Computed values

At the DFT-HSE06 level, Cl substituting for S in Cs4SSe (R-3m) (1 in 4) (remark: doubtful) shows a total magnetic moment per cell of 1 μB.
At the DFT-HSE06 level, zirconium replacing magnesium (Zr(Mg)) in spinel magnesium orthosilicate (1 in 8) shows an energy of substitution of 2.8 eV.
At the DFT-r2SCAN level, the neutral antimony vacancy (V(Sb)) in Ti4SiC2Sb (P-6m2) (32-atom cell) shows a DOS near EF (about ±0.4 eV) of 0.508 states/eV per atom.
At the DFT-r2SCAN level, zirconium replacing copper (Zr(Cu)) (site 2 of 2) in kesterite Cu2ZnGeTe4 (1 in 8) shows an a of 6.109 Å, a c of 12.14 Å, an average nearest-neighbor distance at the 4-coordinate dopant site of 2.754 Å and a relative change in mean atomic volume of 4.164 %.
At the DFT (LDA) level, a (10-10) slab of Rb2CdSnCl6 (R-3) (6.6 Å film) shows a VBM depth below vacuum of 6.0 eV.
At the BEEF-vdW level, the (100) surface of Rb2PtTe2 (Immm) (8.0 Å film) shows a vacuum work function of 3.5 eV.
At the TM level, CrCo4Ga3 (P4/mmm) shows a DOS near EF (about ±0.4 eV) of 0.565 states/eV per atom, a degree of spin polarisation around EF of 50.32 % and a max. atomic spin moment ms of 1.630 μB.
At the DFT-PBEsol level, VW2Si6 (I4/mmm) shows a K0 of 216 GPa.
According to PET-OMAD-S (machine-learned potential), ordered Mg0.5Zn0.5Pd (P4/mmm) has an arithmetic mean of the Voigt and Reuss shear moduli of 47.85 GPa, a Young's modulus (Voigt–Reuss–Hill average) of 126.6 GPa, an elastic stiffness c11 of 179.2 GPa, an elastic stiffness c12 of 75.99 GPa, an elastic stiffness c13 of 106.3 GPa and an elastic stiffness c33 of 136.4 GPa.
At the DFT-PBEsol level, NdAl3B4O12 (R32) (remark: doubtful) shows a computed largest gap near EF of 1.370 eV and a computed HOMO-LUMO energy gap ΔEHL of 0.621 eV.
At the r2SCAN+D3(BJ)+SOC level, LaRuGe3 (I4mm) shows a DOS near EF (about ±0.4 eV) of 0.378 states/eV per atom.
According to DFT-HSE06, Mo3Co5 (Cmmm) has a computed VBM–CBM gap of 0.0 eV.
At the HSEsol level, a (001) slab of Ag3Al (C2/c) (4.7 Å film) shows a vacuum work function of 4.5 eV.
According to DFT-r2SCAN, Hf3TiC4 (Cmce) has an atomic volume of 13 Å^3/atom.
At the DFT-PBEsol level, bismuth replacing selenium (Bi(Se)) (site 1 of 3) in a sheet of Hf2PtS3Se3 (1 in 9) shows a computed HOMO-LUMO energy gap ΔEHL of 0.000 eV.
According to AM05, SnGe2SiTe4S4 (P2) (remark: doubtful: it includes the strain energy of another functional's geometry) has a mixing energy relative to SnGe2SiTe8 and SnGe2SiS8 in the P-4 structure of 15.13 meV per atom.
At the DFT (LDA) level, O substituting for N (site 2 of 2) in Ti8Al2C3N3 (P-3m1) (16.7% O) shows a DOS near EF (about ±0.4 eV) of 0.376 states/eV per atom.
According to DFT-r2SCAN, Sr3In4Ga2 (C2/m) has a formation enthalpy of -0.5 eV/atom.
According to optB86b-vdW, lead replacing silver (Pb(Ag)) in orthorhombic silver aluminate (1 in 8) (remark: doubtful: it includes the strain energy of another functional's geometry) has an energy of substitution of -0.7 eV.
According to r2SCAN+D3(BJ)+SOC, lutetium replacing scandium (Lu(Sc)) in Sc3O (R-3c) (1 in 24) has an energy of substitution of 0.2 eV.
According to r2SCAN+SOC, a (100) slab of Pt2Ni (I4/mmm) (5.4 Å film) has a computed VBM–CBM gap of 0.0 eV.
At the PBEsol+D3(BJ) level, a 2D slab of cadmium chloride (R-3m) (5 layers) shows an electron affinity of 4.5 eV.
According to AM05, a (100) film of Rb2NaMnF6 (about 12 Å thick, with Br for the outermost F) has a net magnetization of 0.4 μ_B/atom.
At the MS0 level, the neutral francium vacancy (V(Fr)) in Fr2MoCl6 (Fm-3m) (36-atom cell) (remark: doubtful: the cells may differ in a second way, such as a distortion that only some of them made, so their differences needn't come from the stated change) shows a DOS near EF (about ±0.4 eV) of 0.307 states/eV per atom.